Simulation summary

formula  space group  case  theory  remark  result
Fe2 Y5 (1 0 0) surface  #15  7.7 Å film  DFT-r2SCAN  -  mean distance to the nearest neighbour 2.609 Å; distance between the film's outermost nuclei 6.542 Å; shortest distance between two atoms 2.504 Å
La1 Mn1 O6 Sb1  #149  -  DFT-PBEsol  -  lowest optical phonon at the zone centre (negative if imaginary) 121.0 cm⁻¹
Ir4 Ni1  #166  Ag on the Ni site, 1 in 7  DFT-HSE06  -  substitution energy 1.08 eV
Fe1 Ti2 (0 0 1) surface  #139  9.4 Å film  r²SCAN+SOC  doubtful  density of states within about 0.2 eV of the Fermi level 0.817 states/eV per atom; largest spin moment on one atom 1.484 μB; largest orbital moment on one atom, in size 0.022 μB